Simulation summary

Formula & Symmetry & Functional & Paramagnetic Curie–Weiss temperature [K] \\
\hline
PbMn3(CO3)4 & R32 & r2SCAN+U & -13 \\
Na$_3$Cr$_3$SiSe$_8$ & No. 166 & r²SCAN & 52 \\
K$_{11}$LiMn$_4$O$_{16}$ & No. 121 & r2SCAN+U & -1.6 \\
Lu$_2$NiGeO$_6$ & No. 148 & r2SCAN+U & -8.5 \\